Calculations on InGa3P4 (space group P3m1) with DD-RSH-CAM yield a calculated smallest direct gap of 1.695 eV.
Calculations on SnZrSe4 (space group No. 44) with optPBE-vdW yield a calculated smallest direct gap of 0.875 eV.